DFT results

Ga5 In1 N6 [Cm, monoclinic] (biaxially strained by +2% in the (001) plane, cell otherwise fixed) was studied in GGA-PBE, where its mean electron mass equals 0.10 electron masses.
Within GGA-PBEsol, O12 Pb1 Sb4 Sr1 [P-31m, trigonal] is found to have a mean electron mass of 0.39 electron masses.